Simulation summary

With transition-state theory on ωB97M-V//r²SCAN+rVV10, we obtain for the reaction O-H* + O-SiCl3* → (O)2SiCl2* + HCl (later ligand exchange; following O-H* + SiCl4 → O-SiCl3* + HCl; the grafted Si is bonded to one O of the surface) on amorphous SiO2 with 4.1 OH groups per square nanometer (slab model with a 1.45 nm² lateral cell) (remark: r2SCAN+rVV10 missed its lab check on barriers; one patch of a glass that a learned potential made) a log10 of the rate constant of crossing the barrier in s⁻¹ (100 °C) of -4.2, a log10 of the rate constant of crossing the barrier in s⁻¹ (200 °C) of -0.9, a log10 of the rate constant of crossing the barrier in s⁻¹ (300 °C) of 1.1 and a log10 of the rate constant of crossing the barrier in s⁻¹ (400 °C) of 2.6.